Calculated properties

compound & symmetry & system & functional & remark & ΔHf [eV/atom] & observed \\
\hline
orthorhombic ordered Cs0.5Rb0.5CdSb0.5As0.5 & Imm2 & - & PBEsol+D3(BJ) & doubtful: it includes the strain energy of another functional's geometry & -0.37 & - \\
tetragonal Y2NiN2 & I4/mmm & - & GGA-PBEsol & - & -1.43 & - \\
Al4PAs3 & P3m1 & - & PET-OMat-S (machine-learned potential) & - & -0.51 & - \\
tetragonal Sr4SbTe2Cl & I4/mmm & - & SevenNet-0 (machine-learned potential) & - & -1.65 & - \\
monoclinic Ta4Mo2C5 & C2 & - & HSE & doubtful: it includes the strain energy of another functional's geometry & -0.52 & - \\
orthorhombic TiTaPtAl3 & Amm2 & - & r²SCAN & - & -0.60 & - \\
tetragonal ordered Cs0.5Rb0.5HCl2 & I422 & - & SCAN+rVV10 & - & -1.49 & - \\
orthorhombic Au4Al & Cmmm & - & r²SCAN+SOC & - & -0.19 & - \\
orthorhombic Mn2Fe2Co & Fmmm & - & PET-OMat-S (machine-learned potential) & - & 0.08 & - \\
monoclinic Pt3TeSe2S3 & Cm & - & vdW-DF-C09 & doubtful: it includes the strain energy of another functional's geometry & -0.41 & - \\
tetragonal BaInP & P4/nmm & - & r²SCAN & - & -0.86 & - \\
orthorhombic ScGa2N3 & Cmc21 & - & DFT-LDA & doubtful: it includes the strain energy of another functional's geometry & -1.19 & - \\
tetragonal ordered Cd0.2Hg0.8Se & I-4 & - & PET-OMAD-S (machine-learned potential) & - & -0.27 & - \\
monoclinic NiF5 & C2/c & - & rev-vdW-DF2 & - & -1.10 & - \\
Cu4P4As3N5 & P1 & - & r²SCAN & - & 0.00 & - \\
tetragonal Ti3TaRu4 & P4/mmm & - & r²SCAN & - & -0.74 & - \\
monoclinic CaMgHg2Zn3S7 & Cm & - & r²SCAN & - & -0.99 & - \\
trigonal Hf4PtSe6Te4 & P3m1 & - & r²SCAN+rVV10 & doubtful: it includes the strain energy of another functional's geometry & -1.14 & - \\
monoclinic Pd5Ag2CuAuSn3 & Cm & - & BEEF-vdW & doubtful: it includes the strain energy of another functional's geometry & -0.26 & - \\
Rh7Pt5 & C2/m & - & r²SCAN & - & -0.02 & - \\
Ru3Al2B2 & Cmmm & - & HSE & doubtful: it includes the strain energy of another functional's geometry & -0.63 & - \\
Zn2SiO4-V & - & - & r²SCAN+rVV10 & - & -2.23 & Zn2SiO4 (R-3): formation enthalpy -1636.7 kJ/mol (298 K) \\
hexagonal ordered NaSe0.5S0.5 & P63mc & - & SevenNet-0 (machine-learned potential) & - & -0.83 & - \\
triclinic ordered PdGeSe0.25S0.75 & P1 & - & DFT-LDA & doubtful: it includes the strain energy of another functional's geometry & -0.58 & - \\
hexagonal TaNiSi & P-62m & - & HSE & doubtful: it includes the strain energy of another functional's geometry & -0.65 & - \\
Rb2TlBr3 & Immm & - & AM05 & doubtful: it includes the strain energy of another functional's geometry & -1.65 & - \\
orthorhombic Mg3Ta2TiOs6 & Cmmm & - & GGA-PBEsol & - & -0.10 & - \\
orthorhombic ordered In0.5Ga0.5Se & Pmm2 & freestanding sheet, 1 layer & DFT-LDA & doubtful: it includes the strain energy of another functional's geometry & -0.48 & - \\
hexagonal AuGa & P63/mmc & - & r²SCAN+SOC & doubtful: it includes the strain energy of another functional's geometry & -0.21 & - \\
rhombohedral IrPdPtAgO6 & R3 & - & GGA-PBEsol & - & -0.36 & - \\
HfPt3Pd4 & Immm & - & DFT-LDA & doubtful: it includes the strain energy of another functional's geometry & -0.56 & - \\
Zr2B & R3m & - & GGA-PBEsol & - & -0.50 & - \\